First-principles data

| formula | space group | system | method | remark | result |
|---|---|---|---|---|---|
| Ge(100)-(2×1), with one SH and one H on each dimer, and every SH on the same side of the row | - | etch step (*Ge)2(*GeH)Ge(SH) + H2O(g) + H2O(g) → (*Ge)2(*GeH)Ge(OH) + H2O(g) + H2S(g) (H2O replacing SH, with a second H2O as the proton's relay), at a site where one Ge atom starts bonded to S at 2.26, Ge at 2.45, Ge at 2.46, Ge at 2.50 Å, 1.28 nm² cell | RPBE//r²SCAN+rVV10 | r2SCAN+rVV10 missed its lab check on barriers | activation energy Ea, referenced to the adsorbed state 1.44 eV; saddle-point energy relative to the separated reactants 1.27 eV; activation energy of the reverse reaction, measured from the adsorbed products 0.16 eV; overall energy barrier, desorption included (largest energy rise from any state to any later state) 1.44 eV |
| a Ge dangling bond (backed by three O) with B in place of the Ge near the interface of GeO2 on Ge(001) | - | 3.6 Å into the amorphous GeO2 from interface 2 | HSE06 | one site in one model; a nearby site is lower; a lower state of another sort isn't counted; not checked against measurements | passivation reaction energy (negative if exothermic) exchanging atoms with α-rhombohedral B and Ge (Fermi level at mid-gap of Ge) -3.57 eV |
| ordered In0.25Al0.75As | P-43m | Te-on-As substitution, chemically ordered alloy | HSE06 | this method missed its lab check | highest stable charge state 1 e; q_min (lowest stable charge state) 0.00 e |
| cluster of 4 Nb atoms on Ta(110) | - | unreacted with the surface | r²SCAN+rVV10 | this method missed its lab check | relative energy of the upright or heaped isomer with respect to the flat-lying isomer 2.13 eV |
| clean Mo(110) | - | band of the skeletal bend at N bonded to two C and two Mo (mixed with the Mo-N stretch of N bonded to two C and two Mo; the lower in wavenumber of 2 such; one mode per cell) at the reacting site after the step NMe2* → MeN=CH2* + H* (earlier: NMe2 is adsorbed alone), A_cell = 1.1 nm² | r²SCAN+rVV10 | such values missed their lab check in r2SCAN+rVV10; the product may have lower forms | ω_harm 390 cm-1; harmonic frequency ω of the deuterated analog (D for H) 363 cm-1 |
| amorphous indium gallium zinc oxide with an atomic ratio of In:Ga:Zn = 10:1:1 | - | O atom (bonded to 2 In and 1 Ga; to 3 In and 1 Ga without the defect; 3.21 Å from the defect) at an O vacancy holding two H (charge +2; as one H on metal and a hydroxyl; the missing O was bonded to 2 Ga and 1 Zn; nearest metals Ga at 1.8 Å, Zn at 1.9 Å, Ga at 2.8 Å, Ga at 3.2 Å and In at 3.5 Å) | r²SCAN | such values missed their lab check; a learned potential made the glass | electric quadrupole coupling constant C_Q of the O-17 nucleus 4.49 MHz; electric-field-gradient (EFG) asymmetry η 0.43 |
| W (wolfram) | Im-3m | Ir_W at a ⟨100⟩-type edge dislocation, slip vector ⟨100⟩ on (011), line sense along ⟨011⟩, one defect per 8.9 Å of dislocation length | PBEsol | the same calculation in r2SCAN missed its lab check | binding energy to the dislocation (positive = attractive) 1.93 eV |
| polar Pca2₁ phase of HfO2 with 6.25 cat.% Sr and 12.5 cat.% Nb | - | zero external stress, one special quasi-random Hf26Nb4Sr2O64 cell, domain-wall-free switching with interchange of the spacer and polar layers | PBEsol | the same calculation in r2SCAN+rVV10 missed its lab check; real films switch at far lower fields | ideal coercive field from the steepest point of the switching energy profile, forward 9.4 MV/cm; intrinsic coercive field from max. dE/dP along the path, backward switching 8.3 MV/cm |